Simulation summary

WC run on CrO4Ti (space group Pmn21) (remark: doubtful: it includes the strain energy of another functional's geometry) finished: ΔE_f = -2.6 eV atom⁻¹
PBEsol run on (11-20)-oriented ordered Ge0.25Si0.75 surface (space group P3m1), hydrogen-terminated film, 7.7 Å thick finished: E_vac − E_CBM = 3.2 eV
PBE run on MoGeO4 (space group Cmmm), (010) surface, 13.4 Å film (remark: not the ground state) finished: electron work function = 5.2 eV
LDA run on S3SeSnTi (space group P3m1), Sb atom occupying a S lattice site (site 1 of 3), biaxial ε_∥ = +1.6% on (0001), doping level 1/12 (remark: doubtful: it includes the strain energy of another functional's geometry) finished: substitution energy = 1.9 eV
PET-OMat-S (machine-learned potential) run on AgAl12Au2CuLa4 (space group I4mm) finished: cell volume per atom = 21 A^3/atom
SCAN run on ordered MoSe0.5S1.5, 2D slab finished: E_vac − E_CBM = 4.3 eV
LDA run on ordered Ta0.5Nb0.5N (space group Imm2) (remark: without LO-TO splitting) finished: highest-frequency Γ mode without LO–TO splitting = 602 cm-1
MACE-MPA-0 (machine-learned potential) run on magnesium orthotellurate (Mg3TeO6) (space group R-3), N atom occupying an O lattice site (site 1 of 2), 1 out of 24 finished: substitution energy = 5.2 eV
PBEsol run on Cd2HgZn2SeS4 (space group Cm) finished: hole effective mass (harmonic mean over directions) = 0.240 m_0, mixing enthalpy with respect to Cm Cd2HgZn2S5 and Cm Cd2HgZn2Se5 = 5.590 meV atom⁻¹
PET-OMat-S (machine-learned potential) run on InN4Sc2Y (space group R-3m) finished: Hill shear modulus = 105.4 GPa, polycrystalline Young's modulus (Hill) = 262.8 GPa, second-order elastic constant C11 = 337.2 GPa, second-order elastic constant C12 = 103.4 GPa, second-order elastic constant C13 = 86.25 GPa, second-order elastic constant C33 = 331.1 GPa
PBEsol run on EuPd2Si2 (space group I4/mmm) finished: cell volume per atom = 17 A^3/atom
r²SCAN+D4 run on ordered AlP0.2As0.6Sb0.2 (space group P1), neutral Al self-interstitial, supercell size: 30 atoms, reference: pure elements (remark: doubtful: it includes the strain energy of another functional's geometry) finished: formation energy E_f = 3.4 eV